- initially clean Al(110) after adsorption of 2.2 N atoms per nm², 0.90 nm² supercell: r2SCAN+rVV10 (remark: a rebuilt layer, which a real surface needn't reach; from a provisional projection) mean ICOHP of the intact Al–Al back bonds before modification, for surface Al bonded to 1 N of the added atoms -1.82 eV, mean ICOHP of remaining aluminum–aluminum back bonds after the modification at surface Al attached to 1 added N -1.57 eV